First-principles data

| crystal | method | Eckart tunneling factor at the highest transition state (100 °C) | Eckart tunneling factor at the highest transition state (200 °C) | Eckart tunneling factor at the highest transition state (300 °C) | Eckart tunneling factor at the highest transition state (400 °C) |
|---|---|---|---|---|---|
| gas-phase oxidative addition of Si2H6 to Ru(CH2CHCHCH2)(CO)2 to form Ru(CH2CHCHCH2)(SiH3)2(CO)2 | ωB97M-V//ωB97X-D3(BJ) | 1 | 1 | 1 | 1 |
| homogeneous gas reaction in which RhCl(PF3)2 and Si2H6 swap ligands to yield RhH(PF3)2 and SiH3SiH2Cl | ωB97M-V//ωB97X-D3(BJ) | 1 | 1 | 1 | 1 |